Computed values

Calculations on Ni$_2$V$_4$O$_9$ [Cc, #9] with r2SCAN yield a ΔE$_f$ of -2.26 eV/atom.

With r2SCAN, we obtain for the (11-2) surface plane of orthorhombic YNiO$_3$ perovskite an ionization potential of 5.98 eV.

With r2SCAN, we obtain for the (11-22) surface plane of Zr$_2$O [P312, #149] (remark: on (11−22), with the saddle 0.37 eV below the gas) a r2SCAN E$_{act}$ for surface dissociation of H$_2$ (gas-phase initial state) of 0 eV.

With r2SCAN, we obtain for NbMn2Ni9 [P4/mmm] a bulk elastic modulus of 197 GPa.

With HSE06, we obtain for ZnZr$_6$N$_3$ [P2$_1$/m, #11] a calculated E$_{gap}$ of 0.00 eV.

Calculations on Zr$_2$Ni$_6$Cu [C2/m, #12] with r2SCAN yield a crystal density of 8.64 g cm⁻³, a decomposition energy (negative if stable) of 29 meV atom⁻¹, a cohesive energy of 5.16 eV/atom and a DOS at the Fermi level of 0.69 per eV per atom.

Calculations on a neutral $\mathrm{V_{Al}}$ center in Cr$_3$AlC$_2$ [P6$_3$/mmc, #194] with r2SCAN yield a M$_{tot}$(with vacancy) − M$_{tot}$(pristine) of 0.30 μB.

Calculations on a dilute Cu solute in Hf6C [P-31m] with r2SCAN yield a solution energy of Cu of 1.59 eV, an enthalpy of solution of Cu at saturation of 2.05 eV, a relaxation volume of the Cu solute of -8.9 Å3 and a heat of solution at saturation minus that from the element of 0.46 eV.